SiO2(amorphous)/HfO2(largely crystalline) with a layer of 50% Yb–50% Zr mixed oxide containing 3.6×10¹⁴ cations/cm² / r2SCAN (remark: a learned potential made the glass; this method failed its lab check) / threshold shift -0.121 V / added thickness 1.297 Å / energy per cation from its crystalline oxide 0.165 eV
Td-WTe2(001)/hexagonal WB2(0001) interface / r²SCAN+rVV10 / work of separation 1.56 J/m² / shortest distance across 2.64 Å / contact potential -0.34 eV
c-BN(110) contacted by ScNi2Ga / r²SCAN with HSE06 band edges (remark: this method failed its lab check) / electron barrier 2.61 eV / hole barrier 3.17 eV
pyrochlore La2Zr2O7(110)/β-Ba2TiO4(10-1) interface / r²SCAN+rVV10 / work of separation 0.99 J/m² / shortest distance across 2.05 Å / interface dipole 0.76 eV
trigonal Sb2Te(0001)/HfO2(010) [Pbca] interface / r²SCAN+rVV10 (remark: this method failed a lab check: work of separation) / work of separation 0.52 J/m²
rock salt-type NbC(001) covered by CuPd(110) / r²SCAN+rVV10 / work of separation 2.73 J/m² / work of adhesion (at most twice the metal's surface energy) 2.73 J/m² / contact angle 67 degrees / spacing 2.19 Å
P63/mmc NiAs(10-10) on Fm-3m PbS(110) / r²SCAN+rVV10 / shortest distance across 2.30 Å / interface dipole 0.90 eV
TiN(111)/Si(111) interface with Ge substituted for Si, 1.95×10¹⁴ per cm² / r2SCAN (remark: an idealized interface; this method failed its lab check) / energy relative to the main interface site (in place of Si, in the interior of Si) 0.03 eV / energy relative to the main interface site (in place of Si, in the sixth atomic layer of Si) 0.01 eV / energy relative to the main interface site (in place of Si, in the third atomic layer of Si) 0.00 eV / energy relative to the main interface site (in place of Si, in the first atomic layer of Si) 0.14 eV